DFT results

According to HSE06 on r2SCAN geometries, a Zn atom (bonded to 5 O; 3.74 Å from the defect) at an O vacancy (charge 0; the missing O was bonded to 1 In, 2 Ga and 1 Zn; nearest metals Ga at 1.5 Å, Zn at 1.7 Å, Ga at 2.4 Å, In at 2.5 Å and In at 3.5 Å) in amorphous phase of InGaZnO4 (270 K/ps quench) (remark: such values missed their lab check; a learned potential made the glass) has a QCC C_Q for Zn-67 of 23.5 MHz.

At the r2SCAN with semicore states level, a Zn atom (bonded to 4 O at 1.93 to 2.00 Å) in amorphous indium gallium zinc oxide with an atomic ratio of In:Ga:Zn = 1:3:6 (undefected host, quenched structure no. 4) (remark: such values missed their lab check; a learned potential made the glass) shows a QCC C_Q for Zn-67 of 8.5 MHz.